crystal; case; method; remark; ¹⁷O quadrupole coupling constant (C_Q) [MHz]; asymmetry parameter η of the electric field gradient tensor
amorphous In-Ga-Zn-O (In:Ga:Zn = 1:2:1); "O atom (bonded to 1 In, 1 Ga and 1 Zn; 2.93 Å from the defect) at an O vacancy with one H 2.3 Å away (charge -1; as H on metal; the missing O was bonded to 1 In, 2 Ga and 1 Zn; the metals nearest to the vacant site are Ga at 1.6 Å, In at 1.7 Å, Ga at 2.5 Å, Zn at 2.6 Å and In at 3.7 Å)"; r2SCAN meta-GGA; "such values missed their lab check; a learned potential made the glass; metals trap two of the electrons, and in HSE06 such forms are almost never as stable as charge +1"; 4.11; 0.31